Simulation summary

PBEsol on r2SCAN geometries run on niobium disilicide (NbSi2) in P6_222, no. 180, Co dissolved, chemical potentials bounded by the elemental phases or spontaneous vacancy formation, competing compounds not considered (remark: the same calculation in r2SCAN missed its lab check) finished: Nb-rich equilibrium activation enthalpy of diffusion via V_Si, with its most stable site as the zero of energy = 2.37 eV, equilibrium activation energy for diffusion by the Si vacancy mechanism, relative to its most stable site (Si-rich limit) = 4.90 eV